First-principles data

Crystal & System & Theory & Remark & Result \\
\hline
bare TiN(100) & MoF6 adsorbed on a full inhibitor layer of 3-hexyne (bound by hexyne → C6H9* + ½ H2; 2.8 per nm²), less one molecule per cell,, 1.78 nm² cell & transition-state theory on r²SCAN+rVV10 & not checked against measurements; its electronic state is in doubt; with estimated vibrations & Arrhenius activation energy of molecular desorption at 400 °C 4.89 eV; log10 of the pre-exponential for desorption of the adsorbed molecule without reaction, in s⁻¹, at 400 °C 17.8; log10 of the first-order rate constant for molecular desorption in s⁻¹ at 250 °C -29.4; log10 of the first-order rate constant for molecular desorption in s⁻¹ at 400 °C -18.8; log10 of the first-order rate constant for molecular desorption in s⁻¹ at 550 °C -12.2 \\
amorphous Si$_{3}$N$_{4}$ with surface densities of 4.3 NH$_{2}$ and 4.3 NH per nm² & MoO2Cl2 adsorbed on a full inhibitor layer of 2,2,6,6-tetramethyl-3,5-heptanedione (enol) (bound by Hthd + NH2* → C11H19O2* + NH3; 1.7 per nm²), less one molecule per cell,, surface cell area 1.16 nm² & transition-state theory on rev-vdW-DF2//r²SCAN+rVV10 & not checked against measurements; one patch of a glass that a learned potential made; the reference layer relaxed to a lower form; the slab has a lower form; with estimated vibrations & Arrhenius activation energy of molecular desorption at 400 °C 0.94 eV; log10 of the first-order rate constant for molecular desorption in s⁻¹ at 250 °C 8.3; log10 of the first-order rate constant for molecular desorption in s⁻¹ at 400 °C 10.4; log10 of the first-order rate constant for molecular desorption in s⁻¹ at 550 °C 11.6 \\
bare W(110) & trichloro(cyclopentadienyl)hafnium adsorbed on a full inhibitor layer of butanethiol (bound by BuSH → C4H9* + S* + ½ H2; 2.7 per nm²), 1.48 nm² cell & transition-state theory on optB88-vdW//r²SCAN+rVV10 & not checked against measurements; with estimated vibrations & Arrhenius activation energy of molecular desorption at 250 °C 0.79 eV; log10 of the first-order rate constant for molecular desorption in s⁻¹ at 150 °C 8.3; log10 of the first-order rate constant for molecular desorption in s⁻¹ at 250 °C 10.1; log10 of the first-order rate constant for molecular desorption in s⁻¹ at 350 °C 11.3 \\
amorphous SiO2 with 4.1 OH per nm² & AlCl3 adsorbed on a full inhibitor layer of (dimethylamino)trimethylsilane (bound by SiMe3(NMe2) + H* → SiC3H9* + C2H7N; 2.8 per nm²), less one molecule per cell,, 1.45 nm² cell & transition-state theory on optB88-vdW//r²SCAN+rVV10 & not checked against measurements; one patch of a glass that a learned potential made; the slab has a lower form; with estimated vibrations & Arrhenius activation energy of molecular desorption at 250 °C 1.51 eV; log10 of the first-order rate constant for molecular desorption in s⁻¹ at 150 °C 0.2; log10 of the first-order rate constant for molecular desorption in s⁻¹ at 250 °C 3.6; log10 of the first-order rate constant for molecular desorption in s⁻¹ at 350 °C 5.9 \\
bare Ru(0001) surface & pentakis(dimethylamido)tantalum adsorbed on a full inhibitor layer of aniline (bound by aniline → C6H6N* + ½ H2; 1.9 per nm²), less one molecule per cell,, surface cell area 1.57 nm² & transition-state theory on optB88-vdW//r²SCAN+rVV10 & not checked against measurements; with estimated vibrations & Arrhenius activation energy of molecular desorption at 250 °C 1.26 eV; log10 of the first-order rate constant for molecular desorption in s⁻¹ at 150 °C 4.6; log10 of the first-order rate constant for molecular desorption in s⁻¹ at 250 °C 7.5; log10 of the first-order rate constant for molecular desorption in s⁻¹ at 350 °C 9.4 \\
amorphous HfO$_{2}$ film surface with an areal OH density of 6.7/nm² & HfCl4 adsorbed on a full inhibitor layer of (dimethylamino)trimethylsilane (bound by SiMe3(NMe2) + H* → SiC3H9* + C2H7N; 2.5 per nm²), surface cell area 1.19 nm² & transition-state theory on optB88-vdW//r²SCAN+rVV10 & not checked against measurements; one patch of a glass that a learned potential made; with estimated vibrations & Arrhenius activation energy of molecular desorption at 250 °C 1.13 eV; log10 of the first-order rate constant for molecular desorption in s⁻¹ at 150 °C 5.5; log10 of the first-order rate constant for molecular desorption in s⁻¹ at 250 °C 8.1; log10 of the first-order rate constant for molecular desorption in s⁻¹ at 350 °C 9.8 \\
bare Mo(110) surface & trimethylindium adsorbed on a full inhibitor layer of aniline (bound by aniline → C6H6N* + ½ H2; 2.6 per nm²), surface cell area 1.54 nm² & transition-state theory on r²SCAN+rVV10 & not checked against measurements; with estimated vibrations & Arrhenius activation energy of molecular desorption at 250 °C 0.70 eV; log10 of the pre-exponential for desorption of the adsorbed molecule without reaction, in s⁻¹, at 250 °C 16.3; log10 of the first-order rate constant for molecular desorption in s⁻¹ at 150 °C 8.0; log10 of the first-order rate constant for molecular desorption in s⁻¹ at 250 °C 9.6; log10 of the first-order rate constant for molecular desorption in s⁻¹ at 350 °C 10.7 \\
amorphous Al$_{2}$O$_{3}$ film surface with an areal OH density of 7.2/nm² & MoOCl4 adsorbed on a full inhibitor layer of acetic acid (bound by AcOH + OH* → C2H3O2* + H2O; 5.4 per nm²), surface cell area 1.11 nm² & transition-state theory on rev-vdW-DF2//r²SCAN+rVV10 & not checked against measurements; one patch of a glass that a learned potential made; the reference layer relaxed to a lower form; the slab has a lower form; with estimated vibrations & Arrhenius activation energy of molecular desorption at 400 °C 0.65 eV; log10 of the first-order rate constant for molecular desorption in s⁻¹ at 250 °C 11.3; log10 of the first-order rate constant for molecular desorption in s⁻¹ at 400 °C 12.7 \\